Calculated properties

formula	system	method	remark	net growth per cycle of iridium at a deposition temperature of 400 °C [atoms/nm²]
thermal atomic layer deposition of iridium on the Ir(111) surface from Ir(Me-amd)(CO)₂ and N₂O	doses: 10 Pa for 2 s then 100 Pa for 10 s, with 5 s purges, Me-amd: N,N'-dimethylacetamidinate	a mean-field microkinetic model on rev-vdW-DF2 (worse than guessing on published processes)	this model missed its lab check; the model has no sink for the precursor's carbon, so any that stays limits growth; unlimited, CVD-like growth from an endless supply of gas, with solid C favoured; the outcome rests on a by-product's vapour pressure, which is very unsure	180